Crystal  Symmetry  Case  Method  Result
Y4SnPTe2  P2/m  S substituting for Te (site 1 of 2), 1 in 8  r2SCAN meta-GGA  ΔE_sub -0.5 eV
La3AuAg3  Imm2  -  PET-OMat-S (machine-learned potential)  E_f -0.4 eV per atom